Compound	Case	Functional	Remark	Result
clean Ru(0001)	reaction C6H15O3Si* → C6H14O3Si + H* at a full inhibitor layer of trimethoxy(propyl)silane (bound by Si(nPr)(OMe)3 → SiC6H15O3* + ½ H2; 1.9 per nm²), 1.57 nm² periodic slab model	transition-state theory on r2SCAN+rVV10	this method missed its lab check on layers' densities and losses; faster ways of decomposing weren't searched; the loss may only thin the layer	log10 of the net turnover frequency in s⁻¹ at 150 °C, neglecting competing reactions -3.8; log10 of the net turnover frequency in s⁻¹ at 250 °C, neglecting competing reactions 1.1; log10 of the net turnover frequency in s⁻¹ at 350 °C, neglecting competing reactions 4.4; log10 of the net turnover frequency in s⁻¹ at 450 °C, neglecting competing reactions 6.7
a-HfO2 with a surface OH coverage of 6.7 per nm²	(cyclopentadienyl)indium adsorbed on a full inhibitor layer of (dimethylamino)trimethylsilane (bound by SiMe3(NMe2) + H* → SiC3H9* + C2H7N; 2.5 per nm²), 1.19 nm² periodic slab model	transition-state theory on ωB97M-V//r2SCAN+rVV10	not checked against measurements; one patch of a glass that a learned potential made; with estimated vibrations	Arrhenius activation energy for molecular desorption (250 °C) 0.66 eV; log10 of the rate constant for non-dissociative desorption in s⁻¹ at 150 °C 8.3; log10 of the rate constant for non-dissociative desorption in s⁻¹ at 250 °C 9.8; log10 of the rate constant for non-dissociative desorption in s⁻¹ at 350 °C 10.8
amorphous SiO2 with 4.1 OH per nm², carrying the product of O-H* + Ru(acac)2(CO)2 → O-Ru(acac)(CO)2* + Hacac	H2 adsorbed, 1.45 nm² periodic slab, gas held at 10 Pa	transition-state theory on ωB97M-V//r2SCAN+rVV10	not checked against measurements; one patch of a glass that a learned potential made; the precursor's own reaction is doubtful; the slab has a lower form	lg θeq for molecular adsorption at 250 °C, with no reactions considered -3.8
clean W(110)	reaction C4H11O3Si* + H2 → Si(nBu)(OH)3 + H* at a full inhibitor layer of butyltrihydroxysilane (bound by Si(nBu)(OH)3 → SiC4H11O3* + ½ H2; 5.4 per nm²), 1.48 nm² periodic slab, gas held at 10 Pa	transition-state theory on rev-vdW-DF2//r2SCAN+rVV10	r2SCAN+rVV10 missed its lab check on layers' densities and losses; a higher saddle may lie on the way; may be too slow, as its settled product isn't used	log10 of the net turnover frequency in s⁻¹ at 150 °C, neglecting competing reactions -15.4; log10 of the net turnover frequency in s⁻¹ at 250 °C, neglecting competing reactions -11.9; log10 of the net turnover frequency in s⁻¹ at 350 °C, neglecting competing reactions -9.5; log10 of the net turnover frequency in s⁻¹ at 450 °C, neglecting competing reactions -7.8
clean Cu(111)	tricarbonyl(trimethylenemethane)ruthenium adsorbed on a full inhibitor layer of HCOOH (bound by HCOOH → CHO2* + ½ H2; 6.7 per nm²), less one molecule per cell,, 1.48 nm² periodic slab model	rev-vdW-DF2//r2SCAN+rVV10	not checked against measurements	energy change on adsorption of the intact molecule (negative if bound) -0.64 eV
TiN (100), bare	reaction [C4H9S]* + GaCl3 → Cl* + [C4H9S]GaCl2 at a full inhibitor layer of butanethiol (bound by BuSH → C4H9S* + ½ H2; 5.6 per nm²), less one molecule per cell,, 1.78 nm² periodic slab, gas held at 10 Pa	transition-state theory on rev-vdW-DF2//r2SCAN+rVV10	not checked against measurements; from a constrained structure, not a true saddle; in the adsorbed product the ligand only bridges to the surface; the reference layer relaxed to a lower form; the top may be a constrained point on the way into the layer; with estimated vibrations	log10 of the net turnover frequency in s⁻¹ at 150 °C, neglecting competing reactions -3.6; log10 of the net turnover frequency in s⁻¹ at 250 °C, neglecting competing reactions -3.0; log10 of the net turnover frequency in s⁻¹ at 350 °C, neglecting competing reactions -2.5